DFT results

compound & symmetry & case & theory & remark & substitution energy E_sub [eV] \\
\hline
Cu2HgSiSTe3 & Cm & In substituting for Hg, 1 in 4 & hybrid DFT (HSE06) & - & 0.34 \\
BaCu2InS4 & I-42m & Ga substituting for In, 1 in 4 & DFT (PBEsol) & - & -0.41 \\
intermetallic RhCo2Ni3Al6 & Amm2 & palladium replacing cobalt (site 2 of 2), 1 in 4 & hybrid DFT (HSE06) & doubtful & -2.40 \\
orthorhombic MnAl6 & - & tungsten replacing manganese, 1 in 4 & hybrid DFT (HSE06) & - & -0.89 \\
zinc-blende InSb & F-43m & Ru substituting for In, 1 in 16 & DFT (LDA) & doubtful: it includes the strain energy of another functional's geometry & 2.11 \\
D88 Zr5Si3 & - & gold replacing zirconium (8-fold site), 1 in 20 & DFT (PBEsol) & - & 1.69 \\
fcc Ni & - & substitutional gallium, 1 in 27 & DFT (PBEsol) & - & -1.18 \\
HfRhAs (hafnium rhodium arsenide) & Pnma & silicon replacing arsenic, 1 in 8 & hybrid DFT (HSE06) & - & -0.14 \\
intermetallic AgCuIn4 & Cccm & palladium replacing copper, 1 in 6 & DFT (r2SCAN) & doubtful & -1.34 \\
CoGaGe (cobalt gallium germanide) & P4/nmm & gold replacing cobalt, 1 in 8 & DFT (r2SCAN) & doubtful & 1.25 \\
rock-salt CaO & Fm-3m & Sb substituting for Ca, 1 in 16 & r2SCAN+D3(BJ)-ATM & - & 7.62 \\
SrBi2O4 & R-3m & Pb substituting for Bi, 1 in 8 & rVV10 & - & 1.14 \\
Sb2STe2 & R-3m & Ge substituting for Sb, 1 in 14 & HSE06+D3(BJ) & doubtful: it includes the strain energy of another functional's geometry & 0.49 \\
SrPd2GaSi & P4/nmm & In substituting for Si, 1 in 8 & DFT (r2SCAN) & - & 0.05 \\
ordered BaSe0.25Te0.75 & Cmmm & phosphorus replacing selenium, 1 in 4 & DFT (PBEsol) & doubtful & 3.11 \\
In5AlP2As4 & P3m1 & Te substituting for P (next to 3 Al and 1 In), 1 in 8 & r2SCAN+D3(BJ) & doubtful & 0.50 \\
intermetallic SrAg3Ga2 & P6/mmm & lead replacing gallium, 1 in 12 & SG4 & doubtful: it includes the strain energy of another functional's geometry & 0.73 \\
A15 Ta3Au & Pm-3n & Cu substituting for Ta, 1 in 24 & DFT (PBEsol) & - & 0.54 \\
Ba8Pd3P (barium palladium phosphide) & R-3m & sulfur replacing phosphorus, 1 in 4 & DFT (PBEsol) & - & -1.71 \\
NdRu2Si2 (neodymium ruthenium silicide) & I4/mmm & lanthanum replacing neodymium, 1 in 5 & MACE-MPA-0 (machine-learned potential) & - & -0.05 \\
InGaBAs3 & Imm2 & C substituting for As (next to 2 B), 1 in 15 & SevenNet-l3i5 (machine-learned potential) & doubtful & 1.33 \\
In5Al2P7 & P1 & Ge substituting for In (site 2 of 5), 1 in 10 & hybrid DFT (HSE06) & - & 1.64 \\
ordered Cd0.8Hg0.2S0.6Te0.4 & Cm & selenium replacing tellurium (next to 2 Cd and 2 Hg), 1 in 6 & WC & doubtful: it includes the strain energy of another functional's geometry & -0.45 \\
CdZn2SSe2 & I-4m2 & bismuth replacing selenium, 1 in 10 & MACE-MPA-0+D3(BJ) (machine-learned potential) & - & 2.40 \\
Ca2HfO4 & Pbam & Bi substituting for Hf, 1 in 4 & DFT (PBEsol) & - & 7.80 \\
1T-TiS2 & - & antimony replacing titanium, 1 in 9 & hybrid DFT (HSE06) & doubtful: it includes the strain energy of another functional's geometry & 4.42 \\
chalcopyrite MgGeP2 & - & gold replacing magnesium, 1 in 10 & r2SCAN+D3(BJ)-ATM & - & 1.90 \\
1T-TiSe2 & - & molybdenum replacing titanium, 1 in 9 & r2SCAN+rVV10 & - & 2.61 \\
ordered Si0.5Ge0.5 & P-4m2 & antimony replacing germanium (next to 4 Si), 1 in 32 & WC & doubtful: it includes the strain energy of another functional's geometry & 0.78 \\
Bi3AsS3 & P21/m & germanium replacing arsenic, 1 in 4 & TPSS & doubtful: it includes the strain energy of another functional's geometry & 1.15 \\
AgHg2BSe4 & I-4 & Sb substituting for Hg (site 1 of 2), 1 in 8 & DFT (r2SCAN) & doubtful & 1.44 \\
Mn2InTaO6 (manganese indium tantalum oxide) & R3 & fluorine replacing oxygen (site 1 of 2), 1 in 24 & DFT (r2SCAN) & - & 1.18 \\